Computed values

crystal  space group  theory  result
PtAu3Ga2  Cmc21  r²SCAN  principal EFG component Vzz at the Pt site 9.31 ×10²¹ V/m²; Pt quadrupolar asymmetry parameter ηQ 0.72
BaAu4Bi4  P42/nmc  r2SCAN+rVV10  principal EFG component Vzz at the Au site -11.7 ×10²¹ V/m²; Au quadrupolar asymmetry parameter ηQ 0.27